Computed values

formula; space group; case; theory; remark; e²qQ/h for ⁶⁹Ga [MHz]; site spin magnetisation (Voronoi-cell integration) [electrons]
wurtzite GaN; P63mc; Al on Ga's site next to interstitial F, charge 0, spin 1/2, about Cs symmetry, nucleus: Ga with 4 N at 1.88 to 1.95 Å, 1.88 Å from the atom with the most spin; DD-PBE0 on HSE06 geometries; this charge is never the stable one; 18.7; -0.004